Calculated properties

GGA-PBEsol run on HgTe (#216), -0.5% uniaxial strain along [110] (remark: doubtful: the differences between the cells may be largely numerical noise or rounding) finished: Tr(κ_L)/3 at 300 K = 2.222 W/(m·K), isotropic average of the lattice thermal conductivity tensor at 300 K in the absence of isotopic disorder = 2.232 W/(m·K); vs measured: HgTe (F-43m): thermal conductivity 2 W/(m K) (298 K, undoped)